HSE12s predicts that orthorhombic TlInF2 [Imma] (remark: doubtful: it includes the strain energy of another functional's geometry) has a mixing enthalpy with respect to P4/nmm TlF and P4/nmm InF of -5.524 meV atom⁻¹. r²SCAN+D3(BJ)-ATM gives orthorhombic MgScInGa [Pmmm] a V/N of 20 Å³/atom.